{"compound": "Ga1 In1 O4 Zn1", "space_group": "P2/m, no. 10", "system": "substitutional S impurity at the O site, with an ordered cation distribution, O site with local environment 2 Ga + 2 Zn, mean neighbour distance 2.03 Å, net spin moment 1 μB when the charge is +1 and 0 μB when it is 0, in a metastable geometry when it is 0", "method": "HSE06", "remark": "one charge is never the lowest (negative U); such values missed their lab check", "lattice relaxation energy in charge state +1, starting from the relaxed structure of charge state 0 [eV]": 0.65, "S_HR in charge state +1, from the geometry of charge state 0": 18, "ħΩ (charge +1, +1/0 configuration coordinate) [meV]": 27, "lattice relaxation energy in charge state 0, starting from the relaxed structure of charge state +1 [eV]": 0.76, "S_HR in charge state 0, from the geometry of charge state +1": 21, "ħΩ (charge 0, +1/0 configuration coordinate) [meV]": 29}
{"compound": "alpha-quartz SiO2", "space_group": "P3221", "system": "F on O's site next to interstitial H, charge +1, spin 1/2, about C1 symmetry, nucleus: O with 2 Si at 1.61 to 1.62 Å, 2.32 Å from the atom with the most spin", "method": "PBEsol on HSE06 geometries", "remark": "this charge is never the stable one", "¹⁷O A_iso [MHz]": -13.8, "b(¹⁷O) in A∥ = a + 2b [MHz]": -4.95, "¹⁷O quadrupolar coupling constant C_Q [MHz]": -5.02, "net unpaired spin inside the atomic Voronoi polyhedron [electrons]": 0.028}
{"compound": "cubic BN", "system": "complex of a substitutional Si impurity at the B site and a N-site vacancy, charge -2, atom: B with 3 N at 1.57 to 1.62 Å and 1 Si at 1.94 Å, 1.9 Å from the defect", "method": "PBEsol ΔSCF on r2SCAN geometries", "remark": "such values missed their lab check, which had only other elements", "B 1s core-level shift (CLS) referenced to the ideal bulk crystal [eV]": -3.57}
{"compound": "gaseous Ni(dmap)", "system": "name: (1-dimethylamino-2-propoxo)nickel", "method": "ωB97M-V//ωB97X-D3(BJ)", "remark": "a ground state's spin is unsure", "Ni 4s character of the excess-electron orbital in the relaxed anion [%]": 56, "weight of the relaxed anion's excess-electron orbital outside the span of the occupied free-atom shells [%]": 32, "root-mean-square radius of the excess electron's orbital at the optimized anion geometry [Å]": 2.5}
{"compound": "Al2 Cu1", "space_group": "I4/mcm, no. 140", "system": "free-standing wire, 1.72 nm across and running along [001],, longitudinal transport at 300 K, one 78-atom Al52Cu26 unit per period", "method": "PBEsol on rescaled r2SCAN geometries", "remark": "not checked against measurements; the k-mesh may miscount a channel", "ballistic conductance at -0.2 eV relative to the Fermi level [G₀]": 13.9, "ballistic conductance at -0.1 eV relative to the Fermi level [G₀]": 12.3, "ballistic conductance at +0.1 eV relative to the Fermi level [G₀]": 12.9, "ballistic conductance at +0.2 eV relative to the Fermi level [G₀]": 12.1}
{"compound": "amorphous Ta2O5 with 4.7 OH per nm²", "system": "reaction Hf(NO3)4 → Hf(NO3)3* + NO3* (with one of the surface's OH pulled off it and onto the Hf), 1.27 nm² cell, gas at 10 Pa", "method": "transition-state theory on r2SCAN+rVV10", "remark": "this method missed its lab check on sticking probabilities; one patch of a glass that a learned potential made; the slab has a lower form; with estimated vibrations", "log10 of the pre-exponential factor for the reaction from the adsorbed state in s⁻¹ at 250 °C": 13.5, "log10 of the rate constant from the adsorbed state in s⁻¹ at 250 °C": -0.4}
{"compound": "clean (0001) surface of ruthenium", "system": "reaction Ru(EtCp)2 → C14H17Ru* + H* (by C-H scission; Ru(EtCp)2 = bis(ethylcyclopentadienyl)ruthenium) at a full inhibitor layer of 1,2-ethanedithiol (bound by ethanedithiol → C2H5S2* + ½ H2; 3.2 per nm²), lateral cell area 1.57 nm², under 10 Pa of gas", "method": "transition-state theory on optB88-vdW//r2SCAN+rVV10", "remark": "not checked against measurements; the inhibitors move aside, over an unknown barrier; with estimated vibrations", "Arrhenius activation energy for reaction from the adsorbed state (250 °C) [eV]": 0.90, "log10 of the rate constant from the adsorbed state in s⁻¹ at 250 °C": 4.2, "lg of the reactive collision probability at the surface at 250 °C": -6.5}
{"compound": "4H-SiC", "space_group": "P6_3mc, no. 186", "system": "complex of a substitutional F impurity at the C site and a Si-site vacancy, 4H polytype, charge -1, on the Si site with 4 C at 1.88 to 1.89 Å and the C site with 4 Si at 1.88 to 1.90 Å, atom: Si with 3 C at 1.83 to 1.84 Å and 1 F at 1.91 Å, 1.9 Å from the defect", "method": "HSE06 ΔSCF on r2SCAN geometries", "remark": "such values missed their lab check; the frozen core may make Si's shifts 10 to 20% too large", "ΔE_B(Si 2p) relative to the same site in the perfect lattice [eV]": 1.07, "Si 2p core-level binding energy shift relative to the average over Si sites in the perfect crystal [eV]": 1.05}
{"compound": "Si2 Ti1", "space_group": "Fddd, no. 70", "system": "fluorine trapped by the titanium vacancy, F adjacent to 1 Si and 1 Ti, including the cost of creating the Ti vacancy, relative to gas-phase F2 and pure titanium", "method": "r²SCAN", "remark": "not checked against measurements", "dissolution energy neglecting zero-point vibrations [eV]": 2.19, "zero-point-corrected energy of solution ΔE_sol [eV]": 2.22}
{"compound": "clean (0001) surface of cobalt", "system": "MoCl5 adsorbed on a full inhibitor layer of acetylacetone (enol) (bound by Hacac → C5H7O2* + ½ H2; 2.7 per nm²), 1.47 nm² of surface per supercell", "method": "transition-state theory on optB88-vdW//r2SCAN+rVV10", "remark": "not checked against measurements; each molecule is taken to wait as the bound ion; the adsorbed precursor is ionized, so this holds only at about one per cell; the inhibitors move aside, over an unknown barrier; with estimated vibrations", "Arrhenius desorption activation energy of the intact molecule at 400 °C [eV]": 1.56, "log10 of the rate constant for non-dissociative desorption in s⁻¹ at 250 °C": 1.8, "log10 of the rate constant for non-dissociative desorption in s⁻¹ at 400 °C": 5.2, "log10 of the rate constant for non-dissociative desorption in s⁻¹ at 550 °C": 7.3}
{"compound": "oxygen vacancy in amorphous In–Zn–O (In:Zn = 1:1)", "system": "number of atoms: 162, sample index: 2", "method": "HSE06 (relaxed in HSE06) + transition-state theory with r2SCAN prefactors", "remark": "a learned potential made the glass; not checked against measurements", "E_a(D) of the defect (q = +2, 100–400 °C) [eV]": 1.28, "common logarithm of the pre-exponential diffusion constant D₀ in cm² s⁻¹, charge state +2, 100 to 400 °C": -2.3}
{"compound": "Hf1 O4 Zr1", "space_group": "Cmmm, no. 65", "system": "substitutional C impurity at the Zr site, μ_i = μ_i(pure element) for every species", "method": "HSE06", "remark": "a hybrid suits this metal reservoir poorly; not checked against measurements", "formation energy with the Fermi level at midgap [eV]": 9.38, "q minimizing the formation energy E_f(q) at E_F = E_g/2 above the VBM [e]": 0.00, "energy of formation for net charge +4 with the electron chemical potential at the VBM [eV]": 5.53, "energy of formation for net charge 0 with the electron chemical potential at the VBM [eV]": 9.38, "energy of formation for net charge -2 with the electron chemical potential at the VBM [eV]": 18.58}